Crystal & Symmetry & System & Method & Remark & Result \\
\hline
CuAu-ordered GaAlN2 & - & uniaxial [001] strain of +1.5% & PET-MAD-S 1.6+D3(BJ) (machine-learned potential) & - & total energy per atom referenced to zero strain 1.602 meV atom⁻¹; stress along the uniaxial loading direction (positive for tension) 3.080 GPa \\
tetragonal Mo3 W1 & P4/mmm & +1.5% (001) biaxial strain, out-of-plane dimension fixed & EAM (force field) & - & total energy per atom referenced to zero strain 14.56 meV atom⁻¹; average in-plane stress (σ_xx + σ_yy)/2 (tensile > 0) 9.552 GPa \\
monoclinic Ge1 N4 Si2 & Pm & uniaxial [100] strain of +0.8% & GFN1-xTB (tight binding) & - & total energy per atom referenced to zero strain 0.373 meV atom⁻¹; stress along the uniaxial loading direction (positive for tension) 1.269 GPa \\
cinnabar-type mercury(II) selenide & - & +1% (0001) biaxial strain, out-of-plane dimension fixed & SevenNet-l3i5+D3(BJ) (machine-learned potential) & - & total energy per atom referenced to zero strain 1.043 meV atom⁻¹; average in-plane stress (σ_xx + σ_yy)/2 (tensile > 0) 0.615 GPa \\
W5Mo2 & Fmmm & -1.5% biaxial strain in the (001) plane & PET-OMat-S (machine-learned potential) & - & total energy per atom referenced to zero strain 11.35 meV atom⁻¹; average in-plane stress (σ_xx + σ_yy)/2 (tensile > 0) -7.821 GPa \\
rhombohedral Cd1 Mg1 S1 Te1 & R3m & ε_biax = -1% in the (11-20) plane & CHGNet 0.3.0 (machine-learned potential) & - & total energy per atom referenced to zero strain 0.759 meV atom⁻¹; average in-plane stress (σ_xx + σ_yy)/2 (tensile > 0) -0.368 GPa \\
t-tellurium & - & uniaxial [11-20] strain of -2% & LDA & - & total energy per atom referenced to zero strain 1.762 meV atom⁻¹; stress along the uniaxial loading direction (positive for tension) -0.802 GPa \\
monoclinic Mg5 O7 Zn2 & C2/m & ε_biax = +3% in the (100) plane & MACE-MPA-0+D3(BJ) (machine-learned potential) & - & total energy per atom referenced to zero strain 17.09 meV atom⁻¹; average in-plane stress (σ_xx + σ_yy)/2 (tensile > 0) 9.120 GPa \\
orthorhombic Ta2O5 (ditantalum pentoxide) & Pmmn & ε_biax = +0.5% in the (001) plane & PET-OMAD-S (machine-learned potential) & doubtful & total energy per atom referenced to zero strain 1.203 meV atom⁻¹; average in-plane stress (σ_xx + σ_yy)/2 (tensile > 0) 2.761 GPa \\
tetragonal Al1 Cu2 In1 Te4 & I-4 & +2.4% uniaxial deformation along [110], cell otherwise fixed & PET-OMAD-S (machine-learned potential) & - & total energy per atom referenced to zero strain 4.144 meV atom⁻¹; stress along the uniaxial loading direction (positive for tension) 1.927 GPa \\
orthorhombic Hf1 Pt1 Si1 & Pnma & ε_biax = +0.5% in the (001) plane & r2SCAN & - & total energy per atom referenced to zero strain 0.861 meV atom⁻¹; average in-plane stress (σ_xx + σ_yy)/2 (tensile > 0) 1.756 GPa \\
hexagonal As2 La1 Ru3 & P6/mmm & ε_biax = +0.8% in the (0001) plane & PBEsol & doubtful & total energy per atom referenced to zero strain 1.616 meV atom⁻¹ \\